Formula & Case & Functional & Remark & Result \\
\hline
reactant complex (RC) for In(CH$_{3}$)$_{3}$ + HN(CH$_{3}$)$_{2}$ → In(N(CH$_{3}$)$_{2}$)(CH$_{3}$)$_{2}$ + CH$_{4}$ (protolysis, gas phase) & spin singlet & ωB97X-D3(BJ) & - & distance between the H and C atoms that become bonded in the reaction 3.36 Å; H-C MBO (bond formed on reaction) 0.00 \\
saddle point for the gas-phase BCl(CH$_{3}$)$_{2}$ + HCl → BCl$_{2}$CH$_{3}$ + CH$_{4}$ protonolysis reaction & singlet-state reaction & ωB97X-D3(BJ) & - & length of the developing hydrogen–carbon bond 1.41 Å; Mayer's bond order for the nascent hydrogen-carbon bond 0.32 \\
transition state of the gas-phase reaction Hf(CH3O)3Cp + SiH(OSiH3)3 → Hf(Si(OSiH3)3)(CH3O)3 + CpH & singlet path; second reactant: a molecular model of a hydride; surface modeled: silica & ωB97X-D3(BJ) & another of the model's groups binds in the highest saddle, which may lie too low & length of the developing hydrogen–carbon bond 1.12 Å; Mayer's bond order for the nascent hydrogen-carbon bond 0.84 \\
transition state of the gas-phase protolysis Ru(MeCp)2 + HCl → Ru(MeCp)Cl + MeCpH & singlet path; MeCpH: 1-methylcyclopentadiene & ωB97X-D3(BJ) & - & length of the developing hydrogen–carbon bond 1.15 Å; Mayer's bond order for the nascent hydrogen-carbon bond 0.77 \\
the transition state of the gas-phase reaction Ru(C2H5)Cp(CO)2 + C6H5OH → Ru(OC6H5)Cp(CO)2 + C2H6 & singlet path, step 2 of 2; second reactant: a molecular model of a phenolic hydroxyl; surface modeled: an oxidised carbon mask, or a resist & ωB97X-D3(BJ) & - & distance between the H and C atoms that become bonded in the reaction 1.10 Å; H-C MBO (bond formed on reaction) 0.97 \\